With GGA-PBE, we obtain for DyIr₃B₂ (space group P6/mmm) (remark: 4f moments left out) a total magnetic moment per atom of 0.00 μB/atom.
Calculations on GdAu₂In (space group Fm3̄m) with GGA-PBE yield a crystallographic density Dx of 12.56 g/cc, an energy relative to competing phases of -40 meV per atom, an atomisation energy per atom of 3.73 eV atom⁻¹ and an electronic DOS g(EF) of 0.50 per eV per atom.
Calculations on MoCrP (space group Pnma) with r²SCAN yield a ΔHf of -0.42 eV atom⁻¹.
With DD-r²SCANH with spin-orbit coupling, we obtain for Rb₂CdSnO₄ (space group I4̄) a difference between the lowest direct and fundamental band gaps (E_dir − Eg) in DD-r2SCANH of 0.00 eV.
With DD-r²SCANH with spin-orbit coupling, we obtain for CaSn(BO₃)₂ (space group R3̄c) a difference between the lowest direct and fundamental band gaps (E_dir − Eg) in DD-r2SCANH of 0.36 eV.
Calculations on Li7Lu8AgO16 (space group Cm) with HSE06 yield a calculated electronic band gap of 4.51 eV.
With r²SCAN, we obtain for TlVO₃ (space group Pnma) a calculated electronic band gap of 3.10 eV.
With r²SCAN, we obtain for TlHfF5 (space group Amm2) a mean atomic volume of 15.2 Å3/atom.